First-principles data

DD-RSH-CAM with spin-orbit coupling predicts that ZnCd$_{4}$Te$_{5}$ (I-4, #82) has a calculated band gap of 1.8 eV. In experiments on Cd0.8Zn0.2Te (alloy, F-43m), the optical gap is 1.57 eV (300 K, transmission cut-on energy, optical transmission).
the study of adsorption in HSE06+D4 (starting from r2SCAN+rVV10's structures) gives the (011) Al$_{2}$BaTe$_{2}$Se$_{2}$ surface (Cccm, #66) a HSE06-D4 E$_{ad}$ of O of 0.64 eV, a HSE06-D4 E$_{ad}$ of S of -0.21 eV and an E$_{ads}$(O) − E$_{ads}$(S) (HSE06+D4) of 0.849 eV.